Simulation summary

GFN1-xTB (tight binding) run on zinc-blende InP, -4.5% (001) biaxial strain, out-of-plane dimension fixed finished: lowest ω_opt(Γ) (< 0 if imaginary) = 387.8 cm-1
PET-OMat-S (machine-learned potential) run on Sn4SeSTe2 [P4/mmm] finished: lowest ω_opt(Γ) (< 0 if imaginary) = -116.6 cm-1
DFT (LDA) run on PbSnC2 [P-4m2] finished: lowest ω_opt(Γ) (< 0 if imaginary) = 105.7 cm-1
DFT (PBE) run on CaNbAsO6 [P312], constrained to the PbNbAsO6 lattice finished: lowest ω_opt(Γ) (< 0 if imaginary) = 24.54 cm-1, direction-averaged optical dielectric constant = 4.192, isotropically averaged refractive index n(λ → ∞) = 2.047, birefringence n∥ − n⊥ relative to the optic axis = -0.414
DFT (r2SCAN) run on MgGeNSb [P3m1] finished: lowest ω_opt(Γ) (< 0 if imaginary) = 109.5 cm-1
SevenNet-l3i5+D3(BJ) (machine-learned potential) run on NaLiAl2O4 [C2/m], +3.6% shear strain between [001] and [010] finished: lowest ω_opt(Γ) (< 0 if imaginary) = 203.5 cm-1
PET-MAD-S 1.6 (machine-learned potential) run on alpha-Ti, +2.4% (0001) biaxial strain, out-of-plane dimension fixed finished: lowest ω_opt(Γ) (< 0 if imaginary) = 118.4 cm-1
MACE-MPA-0 (machine-learned potential) run on Ta3Hf2N5 [Amm2] finished: lowest ω_opt(Γ) (< 0 if imaginary) = 63.84 cm-1